| Compound | System | Functional | Remark | Ru 3d5/2 core-level binding energy relative to EF (calibrated against one experimental peak) [eV] | ΔBE(Ru 3d5/2) vs. the substrate peak [eV] |
|---|---|---|---|---|---|
| 1 ML H(fcc)/Ru(0001) | surface Ru atom (bonded to 3 H and 9 Ru, and to N of the adsorbate; 0.1 Å above the adsorbate-free surface's top heavy atom) beside intact adsorbed BuNH2, θ = 0.99 nm⁻² | PBEsol ΔSCF on r²SCAN+rVV10 geometries | its lab check passed, but had no case like this | 279.96 | -0.03 |